First-principles data

Formula  Case  Theory  Remark  Transition state energy E_TS (referenced to the free gas and pristine glass) [eV]
amorphous Hf2Si2O5N2  reaction Hf-O + HCl → Hf-Cl + H-O of one molecule with one Hf-O bond, lowest found in a search over such bonds  r²SCAN+rVV10  barely checked against measurements; a learned potential made the glass; probably about 0.2 eV too low, to judge by coupled cluster on molecules; the search is unsure in glasses with a metal; the molecule may have easier ways to react; the attacked bond doesn't fully break  0.21